Computed values

r2SCAN+rVV10 gives adsorption system of HfCl$_{4}$ on hydroxylated HfO$_{2}$(-111) (monoclinic phase), 2.3 terminal and 2.3 bridging OH nm^-2 (molecularly adsorbed at 0.76 per nm²) (remark: partly dissociated, with a bond stretched by over 18%; at best metastable, as a reacted form is lower in r2SCAN+rVV10; a bond of the surface opens) a d$_{min}$(Cl_ads-Hf_surf) of 2.56 Å, a d$_{min}$(Hf_ads-O_surf) of 2.01 Å, a shortest O-H···Cl hydrogen bond length, from surface H to acceptor Cl of 2.30 Å and a largest Δd(Hf-Cl) on adsorption of 0.492 Å.